Computed values

r2SCAN run on tantalum at the coincidence interface of rhodium (111) with silicon-terminated 3C-SiC(111), solute replacing Rh, d = 1.0 Å from the interface plane, solute density 1/0.75 nm⁻², coincidence cell 4:3, twist 30°, ε(SiC) = 0.7%, 0.7% (remark: not checked against measurements; an idealized interface, with no sites tried inside the SiC) finished: E_seg vs. substitutional solute in bulk Rh (E_seg < 0: segregation favored) = 0.12 eV
r2SCAN run on Mg at the fcc Rh Σ9 (221)[1-10] symmetric tilt GB, 1 solute atom per 0.87 nm² (remark: this method missed its lab check) finished: solute binding energy at the most stable site relative to a substitutional site in bulk Rh, negative if bound = -0.18 eV